Simulation summary

[DFT-PBEsol] ZrWTe8 in P422, +3.6% biaxial strain in the (001) plane, other dimensions held: mean distance to the nearest neighbour = 2.850 Å, shortest distance from W to its first shell of neighbours = 2.839 Å, longest distance from W to its first shell of neighbours = 2.839 Å
[DFT-PBE] AgGa2S4 in I4/mmm (remark: doubtful): mean distance to the nearest neighbour = 2.288 Å, lattice constant c = 13.22 Å, mean distance from the Ga site to its first shell of neighbours = 2.173 Å
[DFT-PBEsol] Na2SO4-V, (001) in-plane biaxial strain of +4.5%, no out-of-plane cell relaxation: mean distance to the nearest neighbour = 1.744 Å, shortest distance from O to its first shell of neighbours = 1.499 Å, longest distance from O to its first shell of neighbours = 1.499 Å
[PBE+D3(BJ)] BiSbTe3 in R3m, +3% shear strain between [11-20] and [1-100]: mean distance to the nearest neighbour = 3.048 Å, shortest distance from Bi to its first shell of neighbours = 3.051 Å, longest distance from Bi to its first shell of neighbours = 3.249 Å
[rev-vdW-DF2] WMoTe4 in P-6m2, -2.4% biaxial strain in the (0001) plane, other dimensions held: mean distance to the nearest neighbour = 2.719 Å, shortest distance from W to its first shell of neighbours = 2.722 Å, longest distance from W to its first shell of neighbours = 2.722 Å
[DFT-PBE] cotunnite-type CaH2 in Pnma, +2.25% shear strain between [001] and [100]: mean distance to the nearest neighbour = 2.290 Å, shortest distance from Ca to its first shell of neighbours = 2.233 Å, longest distance from Ca to its first shell of neighbours = 2.641 Å
[DFT-PBE] Rb3TiF7 in P4/mbm, (001) in-plane biaxial strain of +1%, no out-of-plane cell relaxation: mean distance to the nearest neighbour = 2.271 Å, shortest distance from Rb to its first shell of neighbours = 2.844 Å, longest distance from Rb to its first shell of neighbours = 3.150 Å
[DFT (LDA)] Sr2TiMnO6 in Fm-3m, +5.4% shear strain between [001] and [110]: mean distance to the nearest neighbour = 2.025 Å, shortest distance from Sr to its first shell of neighbours = 2.626 Å, longest distance from Sr to its first shell of neighbours = 2.747 Å
[DFT-PBE] La2LuAlO6 in R-3, (0001) in-plane biaxial strain of -2.25%, no out-of-plane cell relaxation: mean distance to the nearest neighbour = 2.022 Å, shortest distance from Lu to its first shell of neighbours = 2.137 Å, longest distance from Lu to its first shell of neighbours = 2.137 Å
[PBE+D3(BJ)] CdCuO2 in P4mm, cell parameters taken from CdSnO2: mean distance to the nearest neighbour = 2.056 Å, mean distance from the Cu site to its 4 nearest neighbours = 1.998 Å
[DFT-PBEsol] Mo2TiNbN4 in Pmmm, cell parameters taken from Hf2TiNbN4: mean distance to the nearest neighbour = 2.177 Å, mean distance from the Mo site to its 6 nearest neighbours = 2.201 Å
[DFT-PBE] CaHgSnSe3 in P-6, cell parameters taken from CaHgGeSe3: mean distance to the nearest neighbour = 2.739 Å, mean distance from the Sn site to its 3 nearest neighbours = 2.490 Å
[DFT-PBE] CaSn3O4, two-dimensional crystal: mean distance to the nearest neighbour = 2.191 Å, height between the outermost atoms = 2.221 Å, lattice constant a = 4.280 Å, lattice constant b = 7.268 Å, mean distance from the Ca site to its 4 nearest neighbours = 2.240 Å
[rVV10] GeSc2Se2Te2, sheet: mean distance to the nearest neighbour = 2.764 Å, height between the outermost atoms = 10.94 Å, lattice constant a = 4.013 Å, mean distance from the Sc site to its 6 nearest neighbours = 2.894 Å
[DFT-PBEsol] Pt2Ti2GeSi3 in Pm, cell parameters taken from Pt2Ni2GeSi3: mean distance to the nearest neighbour = 2.421 Å, mean distance from the Ti site to its 10 nearest neighbours = 2.595 Å
[DFT-r2SCAN] C11b Hf2Cu, (001) in-plane biaxial strain of +1.6%, no out-of-plane cell relaxation: mean distance to the nearest neighbour = 2.860 Å, shortest distance from Cu to its first shell of neighbours = 2.860 Å, longest distance from Cu to its first shell of neighbours = 3.211 Å
[DFT-PBE] HfSiC2 in R3m, uniaxial ε_[1-100] = +1.5%, ε_⊥ = 0: mean distance to the nearest neighbour = 1.981 Å, shortest distance from Hf to its first shell of neighbours = 2.114 Å, longest distance from Hf to its first shell of neighbours = 2.228 Å
[PBE+D3(BJ)] Ag2PNS4 in Cm, (001) in-plane biaxial strain of +1.6%, no out-of-plane cell relaxation: mean distance to the nearest neighbour = 2.035 Å, shortest distance from N to its first shell of neighbours = 1.643 Å, longest distance from N to its first shell of neighbours = 1.645 Å
[PBE+D3(BJ)] Al2AsSbO8 in P222, cell parameters taken from Al2AsPO8: mean distance to the nearest neighbour = 1.775 Å, mean distance from the Sb site to its 4 nearest neighbours = 1.895 Å
[DFT-PBEsol] β-Ag2Te in P21/c, (010) in-plane biaxial strain of -4.5%, no out-of-plane cell relaxation: mean distance to the nearest neighbour = 2.707 Å, shortest distance from Ag to its first shell of neighbours = 2.706 Å, longest distance from Ag to its first shell of neighbours = 3.033 Å
[DFT-PBEsol] VW in Cmmm, (001) in-plane biaxial strain of +2%, no out-of-plane cell relaxation: mean distance to the nearest neighbour = 2.642 Å, shortest distance from W to its first shell of neighbours = 2.642 Å, longest distance from W to its first shell of neighbours = 2.738 Å
[DFT-PBEsol] In2PAs in P-4m2, (001) in-plane biaxial strain of +2.25%, no out-of-plane cell relaxation: mean distance to the nearest neighbour = 2.611 Å, shortest distance from P to its first shell of neighbours = 2.597 Å, longest distance from P to its first shell of neighbours = 2.597 Å
[PBE+D3(BJ)] 1T-TiSe2, (0001) in-plane biaxial strain of +1%, no out-of-plane cell relaxation: mean distance to the nearest neighbour = 2.549 Å, shortest distance from Ti to its first shell of neighbours = 2.549 Å, longest distance from Ti to its first shell of neighbours = 2.549 Å
[DFT-PBEsol] In2AlGaO6 in R3, strained +0.75% in shear between [1-100] and [0001]: mean distance to the nearest neighbour = 1.957 Å, shortest distance from Al to its first shell of neighbours = 1.890 Å, longest distance from Al to its first shell of neighbours = 2.001 Å
[DFT-PBEsol] BaSrHfZrO6 in Pmmm, cell parameters taken from BaCaHfZrO6: mean distance to the nearest neighbour = 2.227 Å, mean distance from the Sr site to its 12 nearest neighbours = 2.906 Å
[DFT-PBE] GeSi6C7 in R3m, on the lattice of SnSi6C7: mean distance to the nearest neighbour = 1.935 Å, mean distance from the Ge site to its 4 nearest neighbours = 1.987 Å
[rev-vdW-DF2] GeBi4Te7 in P-3m1, +4.5% shear strain between [11-20] and [1-100]: mean distance to the nearest neighbour = 3.058 Å, shortest distance from Ge to its first shell of neighbours = 2.990 Å, longest distance from Ge to its first shell of neighbours = 3.058 Å
[DFT-PBEsol] CoMnO3 in R-3, uniaxial ε_[0001] = +3%, ε_⊥ = 0: mean distance to the nearest neighbour = 1.886 Å, shortest distance from O to its first shell of neighbours = 1.870 Å, longest distance from O to its first shell of neighbours = 2.152 Å
[DFT-PBEsol] Mg4ZrSiO8 in C2/m, cell parameters taken from Mg4ZrTiO8: mean distance to the nearest neighbour = 1.922 Å, mean distance from the Si site to its 6 nearest neighbours = 1.876 Å
[DFT-PBE] Sc3Ga2AlN6 in Cm, (100) in-plane biaxial strain of +1.6%, no out-of-plane cell relaxation: mean distance to the nearest neighbour = 2.009 Å, shortest distance from Sc to its first shell of neighbours = 2.069 Å, longest distance from Sc to its first shell of neighbours = 2.158 Å
[DFT-PBE] Ruddlesden–Popper Sr2FeO3F, (001) in-plane biaxial strain of +1%, no out-of-plane cell relaxation: mean distance to the nearest neighbour = 2.194 Å, shortest distance from F to its first shell of neighbours = 2.503 Å, longest distance from F to its first shell of neighbours = 3.240 Å
[DFT-r2SCAN] K2TiMoO6 in P4/mmm, cell parameters taken from K2ZrMoO6: mean distance to the nearest neighbour = 2.139 Å, mean distance from the Ti site to its 6 nearest neighbours = 2.076 Å